Computed values

the gas-phase reaction SiHCl(OCH3)2 + CH3OH → SiH(OCH3)3 + HCl was studied in ωB97M-V//ωB97X-D3(BJ) (remark: this method missed its lab check on activation energies), where its activation enthalpy at 298 K (from separated reactants, singlet path) equals 44.4 kJ/mol.

the gas-phase abstraction Ti(CH3CH(CH3)O)4 + CH3 → Ti(CH3CH(CH3)O)3(CH3C(CH3)O) + CH4 was studied in PBE0-D3(BJ)//ωB97X-D3(BJ) (remark: the same calculation in ωB97M-V missed its lab check on activation energies), where its activation enthalpy at 298 K (from separated reactants, doublet path) equals 9.3 kJ/mol.

Within PBE0-D3(BJ)//ωB97X-D3(BJ), the gas-phase reaction Al(CH3)2F + HF → Al(CH3)F2 + CH4 (remark: the same calculation in ωB97M-V missed its lab check on activation energies) is found to have an activation enthalpy at 298 K (from separated reactants, singlet path) of -29.9 kJ/mol.

the protolysis of Ti(CH3CH(CH3)O)4 by HCl in the gas phase, giving Ti(CH3CH(CH3)O)3Cl and CH3CH(CH3)OH was studied in ωB97M-V//ωB97X-D3(BJ) (remark: this method missed its lab check on activation energies; the saddle lies below the separated products), where its activation enthalpy at 298 K (from separated reactants, singlet path) equals -30.5 kJ/mol.

Within PBE0-D3(BJ)//ωB97X-D3(BJ), the gas-phase reaction RhCl(CO)2 + CH3CH2OH → Rh(CH3CH2O)(CO)2 + HCl (remark: the same calculation in ωB97M-V missed its lab check on activation energies; the saddle lies below the separated products) is found to have an activation enthalpy at 298 K (from separated reactants, singlet path) of 26.4 kJ/mol.

Within CCSD(T)//ωB97X-D3(BJ), the vapor-phase oxidative addition (OA) step Pt(CH3)2(CO) + SiH2Cl2 → Pt(SiH2Cl)(CH3)2Cl(CO) (remark: the same calculation in ωB97M-V missed its lab check on activation energies; its basis overbinds saddles with such heavy atoms, so the barrier is probably too low) is found to have an activation enthalpy at 298 K (from separated reactants, singlet path) of -21.3 kJ/mol.

the homogeneous gas reaction in which SiH3N(CH3)2 and BBr3 swap ligands to yield SiH2BrN(CH3)2 and BHBr2 was studied in PBE0-D3(BJ)//ωB97X-D3(BJ) (remark: not checked against measurements), where its activation enthalpy at 298 K (from separated reactants, singlet path) equals 11.2 kJ/mol.

Within ωB97M-V//ωB97X-D3(BJ), the homogeneous gas reaction in which HfH(CH3O)3 and SiH4 swap ligands to yield HfH2(CH3O)2 and SiH3OCH3 (remark: not checked against measurements; the saddle lies below the separated products) is found to have an activation enthalpy at 298 K (from separated reactants, singlet path) of 45.8 kJ/mol.

Within PW6B95-D3(BJ)//ωB97X-D3(BJ) (ωB97X-V for some structures), the gas-phase protolysis RuCl2(CO)3 + CH3OH → Ru(CH3O)Cl(CO)3 + HCl (remark: the same calculation in ωB97M-V missed its lab check on activation energies; the saddle lies below the separated products) is found to have an activation enthalpy at 298 K (from separated reactants, singlet path) of 26.4 kJ/mol.

Within r²SCAN-D4//ωB97X-D3(BJ), the gas-phase protolysis Ru(CH3)Cp(CO)2 + HI → Ru(CH3)I(CO)2 + CpH (remark: the same calculation in ωB97M-V missed its lab check on activation energies) is found to have an activation enthalpy at 298 K (from separated reactants, singlet path) of 97.3 kJ/mol.

the gas-phase reaction ReF6 + H2O2 → Re(OOH)F5 + HF was studied in r²SCAN-D4//ωB97X-D3(BJ) (remark: the same calculation in ωB97M-V missed its lab check on activation energies; strong spin-orbit coupling is left out), where its activation enthalpy at 298 K (from separated reactants, doublet path) equals 35.9 kJ/mol.

the gas-phase abstraction Al(C2H5)3 + CF3 → Al(CH3CH)(C2H5)2 + CHF3 was studied in r²SCAN-D4//ωB97X-D3(BJ) (remark: the same calculation in ωB97M-V missed its lab check on activation energies), where its activation enthalpy at 298 K (from separated reactants, doublet path) equals -1.5 kJ/mol.